[rev-vdW-DF2] hydroxylated (101) face of α-cristobalite SiO2 with 4.9 OH nm⁻² present as single silanols, band of the Si-O stretch of OH bonded to Si (mixed with the bend of OH bonded to Si; one mode per cell) at the reacting site after the step O-HfCl3* + H2O → O-HfCl2(OH)* + HCl (earlier: HfCl4 binds at O-H and loses Cl as HCl), 1.6 nm² cell (remark: such values missed their lab check in r2SCAN+rVV10; the product may have lower forms): harmonic wavenumber = 905 cm-1
[r²SCAN+rVV10] Si(001)-2x1 with a chemisorbed H layer, band of the Si-H stretch of SiH2 bonded to two Si (4 modes per cell) at the reacting site before the step H* + H* → H2(g) (with both atoms from the first of two neighbouring top atoms that aren't dimerised (SiH-H and SiH-H); each site atom also has an outer H), 2.4 nm² cell: harmonic wavenumber (intensity-weighted mean) = 2171 cm-1, anharmonic wavenumber (Morse estimate) = 2093 cm-1, harmonic wavenumber with D in place of H = 1560 cm-1